crystal	space group	case	theory	remark	formation energy [eV]
monoclinic ordered Hf0.5Zr0.5Se1.5Te0.5	No. 6	neutral selenium-on-tellurium antisite defect (Se_Te) (next to 1 Hf and 2 Zr), 24 atoms per supercell, pure elements as reference	SCAN+rVV10	doubtful: it includes the strain energy of another functional's geometry	-0.86
monoclinic ordered Cd0.6Hg0.4Te	No. 8	neutral cadmium-site vacancy (V_Cd) (site 2 of 3), 30 atoms per supercell, pure elements as reference	hybrid DFT (HSE06)	doubtful: it includes the strain energy of another functional's geometry	3.24